DFT results

* RhAl [Pm-3m], interstitial Br, under 1 bar each of HBr and H2, if no compound forms: r2SCAN meta-GGA (remark: not checked against measurements; the small cell strains the interstitial, raising its energy) common logarithm of the equilibrium Br-to-host atom ratio in solid solution at 100 °C -140.4, common logarithm of the equilibrium Br-to-host atom ratio in solid solution at 400 °C -80.0, common logarithm of the equilibrium Br-to-host atom ratio in solid solution at 800 °C -51.8
* W [Pm$\bar{3}$n], Br at an interstitial site, under 1 bar of Br2, if no compound forms: r²SCAN+rVV10 on rescaled r²SCAN geometries (remark: not checked against measurements) common logarithm of the equilibrium Br-to-host atom ratio in solid solution at 100 °C -128.4, common logarithm of the equilibrium Br-to-host atom ratio in solid solution at 400 °C -73.6, common logarithm of the equilibrium Br-to-host atom ratio in solid solution at 800 °C -48.1
* Al [Fm$\bar{3}$m], Br at a vacancy trap site, vacancies in equilibrium, under 1 bar each of HBr and H2, if no compound forms: r²SCAN+rVV10 on rescaled r²SCAN geometries (remark: not checked against measurements) common logarithm of the equilibrium Br-to-host atom ratio in solid solution at 100 °C -39.1, common logarithm of the equilibrium Br-to-host atom ratio in solid solution at 400 °C -23.5, common logarithm of the equilibrium Br-to-host atom ratio in solid solution at 800 °C -16.2